## gas-phase dissociation Mo(vtms)(CO)5 → Mo(vtms)(CO)4 + CO, vtms: vinyltrimethylsilane
ωB97M-V//ωB97X-D3(BJ) results
remark: not checked against measurements; a structure keeps a stray imaginary mode
bond dissociation energy at 0 K: 1.20 eV

## gas-phase dissociation SeMe(NiPr2) → Se(NiPr2) + CH3
ωB97M-V//ωB97X-D3(BJ) results
remark: not checked against measurements
bond dissociation energy at 0 K: 2.13 eV

## the gas-phase dissociation Sb(OH)(OiPr)2 → Sb(OH)(OiPr) + OiPr
r2SCAN-D4//ωB97X-D3(BJ) results
remark: not checked against measurements
bond dissociation energy at 0 K: 3.21 eV

## the gas-phase dissociation Zr(iPr)Cl3 → ZrCl3 + iPr
CCSD(T)//ωB97X-D3(BJ) results
remark: not checked against measurements
bond dissociation energy at 0 K: 2.75 eV

## the gas-phase dissociation NiMe2(cod) → NiMe(cod) + CH3, cod: 1,5-cyclooctadiene
B2GP-PLYP-D3(BJ)//ωB97X-D3(BJ) results
remark: not checked against measurements; spin-contaminated
bond dissociation energy at 0 K: 2.41 eV

## the gas-phase dissociation CoH(iPr-amd) → Co(iPr-amd) + H, iPr-amd: N,N'-diisopropylacetamidinato
ωB97M-V//ωB97X-D3(BJ) results
remark: not checked against measurements
bond dissociation energy at 0 K: 3.10 eV

## gas-phase dissociation NiCp(OH) → NiCp + OH
CCSD(T)//ωB97X-D3(BJ) results
remark: not checked against measurements
bond dissociation energy at 0 K: 4.11 eV

## gas-phase dissociation RuH(hfac)(CO)2 → Ru(hfac)(CO)2 + H, hfac: hexafluoroacetylacetonato
PBE0-D3(BJ)//ωB97X-D3(BJ) results
remark: not checked against measurements
bond dissociation energy at 0 K: 2.73 eV

## the gas-phase dissociation PdCl2(cod) → PdCl(cod) + Cl, cod: 1,5-cyclooctadiene
B2GP-PLYP-D3(BJ)//ωB97X-D3(BJ) results
remark: not checked against measurements
bond dissociation energy at 0 K: 3.02 eV

## gas-phase dissociation Mg(EtCp)(NH2) → Mg(NH2) + EtCp
ωB97M-V//ωB97X-D3(BJ) results
remark: not checked against measurements
bond dissociation energy at 0 K: 3.55 eV

## gas-phase dissociation LaCl2(OtBu) → LaCl(OtBu) + Cl
PBE0-D3(BJ)//ωB97X-D3(BJ) results
remark: not checked against measurements
bond dissociation energy at 0 K: 5.21 eV

## the gas-phase dissociation W(C2Me2)(CO)5 → W(C2Me2)(CO)4 + CO, C2Me2: 2-butyne
r2SCAN-D4//ωB97X-D3(BJ) results
remark: not checked against measurements
bond dissociation energy at 0 K: 0.96 eV

## gas-phase dissociation BMe2(dmp) → BMe(dmp) + CH3, dmp: 3-dimethylaminopropyl
PBE0-D3(BJ)//ωB97X-D3(BJ) results
remark: not checked against measurements
bond dissociation energy at 0 K: 3.87 eV

## the gas-phase dissociation CrO2(NEtMe)2 → CrO2(NEtMe) + NEtMe
r2SCAN-D4//ωB97X-D3(BJ) results
remark: not checked against measurements; the double hybrid and the other functionals disagree
bond dissociation energy at 0 K: 2.54 eV

## gas-phase dissociation CuH(vtms) → CuH + SiMe3(vinyl), vtms: vinyltrimethylsilane
CCSD(T)//ωB97X-D3(BJ) results
remark: not checked against measurements
bond dissociation energy at 0 K: 1.41 eV

## gas-phase dissociation TeMe(NEt2) → TeMe + NEt2
B2GP-PLYP-D3(BJ)//ωB97X-D3(BJ) results
remark: not checked against measurements
bond dissociation energy at 0 K: 1.69 eV